DFT results

r²SCAN predicts that the (11-21) face of GdMgIn [P-62m, hexagonal] (remark: on the MgIn side of (11−21), O next to Gd, H to Gd and In) has a barrier to splitting adsorbed H2O in r2SCAN of 0.26 eV and a transition-state energy for splitting H2O in r2SCAN of -0.647 eV. r²SCAN predicts that the (310) face of Co4Zn [I4/m, tetragonal] (remark: on (310), next to Co) has a barrier to splitting adsorbed H2O in r2SCAN of 0.75 eV, a barrier to splitting gaseous H2O in r2SCAN of 0.25 eV, an energy of H2O's fragments side by side in r2SCAN of -1.06 eV and a transition-state energy for splitting H2O in r2SCAN of 0.25 eV. r²SCAN predicts that the (301) face of Ag4AuZn4 [I4/mmm, tetragonal] (remark: on (301), O next to Zn, H to Au) has a barrier to splitting adsorbed H2O in r2SCAN of 0.91 eV, a barrier to splitting gaseous H2O in r2SCAN of 0.62 eV and a transition-state energy for splitting H2O in r2SCAN of 0.62 eV. r²SCAN predicts that the (110) face of CeFe9Si4 [I4/mcm, tetragonal] (remark: on (110), O next to Ce and Fe, H to Fe) has a barrier to splitting adsorbed H2O in r2SCAN of 0.35 eV, an energy of H2O's fragments side by side in r2SCAN of -2.46 eV and a transition-state energy for splitting H2O in r2SCAN of -0.442 eV. r²SCAN gives the (110) surface of HfZrRu2 [Fm-3m] (remark: on (110), O next to Zr, H to Ru and Zr) a barrier to splitting adsorbed H2O in r2SCAN of 0.32 eV and a transition-state energy for splitting H2O in r2SCAN of -0.604 eV. r²SCAN predicts that the (201) face of Ti3Rh5 [Pbam, orthorhombic] (remark: on (201), O next to Ti, H to Rh and Ti) has a barrier to splitting adsorbed H2O in r2SCAN of 0.32 eV and a transition-state energy for splitting H2O in r2SCAN of -0.686 eV. r²SCAN gives the (0001) surface of Li5Cu2Si2 [P-3m1] (remark: on (0001), O next to Li, H to Li and Si) a barrier to splitting adsorbed H2O in r2SCAN of 0.68 eV, a barrier to splitting gaseous H2O in r2SCAN of 0.12 eV and a transition-state energy for splitting H2O in r2SCAN of 0.12 eV. r²SCAN predicts that the (0001) face of MoCo [R-3m, rhombohedral] (remark: on the Mo side of (0001), next to Mo) has a barrier to splitting adsorbed H2O in r2SCAN of 0.43 eV, an energy of H2O's fragments side by side in r2SCAN of -2.34 eV and a transition-state energy for splitting H2O in r2SCAN of -0.471 eV. r²SCAN predicts that the (131) surface of Ni5Si [Cmmm] (remark: on (131), next to Ni) has a barrier to splitting adsorbed H2O in r2SCAN of 0.86 eV, a barrier to splitting gaseous H2O in r2SCAN of 0.39 eV, an energy of H2O's fragments side by side in r2SCAN of -1.04 eV and a transition-state energy for splitting H2O in r2SCAN of 0.386 eV. r²SCAN predicts that the (10-1) face of Nd6RhTe5 [C2/m, monoclinic] (remark: on (10−1), O next to Nd, H to Nd and Rh) has a barrier to splitting adsorbed H2O in r2SCAN of 0.16 eV, an energy of H2O's fragments side by side in r2SCAN of -2.06 eV and a transition-state energy for splitting H2O in r2SCAN of -0.66 eV. r²SCAN gives the (130) face of Zr3SiN [Cmcm, orthorhombic] (remark: on (130), next to Zr) a barrier to splitting adsorbed H2O in r2SCAN of 0.29 eV, an energy of H2O's fragments side by side in r2SCAN of -2.62 eV and a transition-state energy for splitting H2O in r2SCAN of -0.617 eV. r²SCAN gives the (100) face of fcc Li (remark: on (100)) a barrier to splitting adsorbed H2O in r2SCAN of 0.27 eV, an energy of H2O's fragments side by side in r2SCAN of -3.09 eV and a transition-state energy for splitting H2O in r2SCAN of -0.388 eV. r²SCAN predicts that the (31-1) face of Ta2Nb2C3 [C2/m, monoclinic] (remark: on (31−1), O nearest to Nb and Ta, H to Ta) has a barrier to splitting adsorbed H2O in r2SCAN of 0.53 eV and a transition-state energy for splitting H2O in r2SCAN of -0.161 eV. r²SCAN predicts that the (001) face of TiPdAu2 [Pmmn, orthorhombic] (remark: on (001), O next to Ti, H to Pd and Ti) has a barrier to splitting adsorbed H2O in r2SCAN of 0.69 eV and a transition-state energy for splitting H2O in r2SCAN of -0.003 eV. r²SCAN gives the (001) surface of ZrPtZn [Cmcm] (remark: on (001), O next to Zr, H to Pt and Zr) a barrier to splitting adsorbed H2O in r2SCAN of 0.40 eV, a transition-state energy for splitting H2O in r2SCAN of -0.624 eV and an energy of H2O's fragments side by side in r2SCAN of -1.59 eV. r²SCAN gives the (10-1) face of TiMo3As4 [Pm, monoclinic] (remark: on the first side of (10−1), O next to Ti, H to As and Ti) a barrier to splitting adsorbed H2O in r2SCAN of 0.49 eV and a transition-state energy for splitting H2O in r2SCAN of -0.64 eV.